Computed values

diffusion of the Co self-interstitial along the coincidence interface of B20 CoSi(001) with TiN(001), surface cell ratio 4:9, misorientation 0°, ε1 = -2.4% and ε2 = -2.4% in TiN by DFT (r2SCAN) (remark: this method missed its lab check; an idealized interface; the host has moments that may be an artifact; not relaxed in its magnetic state; the interface was relaxed in a higher electronic state) => segregation energy referenced to the identical defect in bulk CoSi (negative values favor segregation) -4.37 eV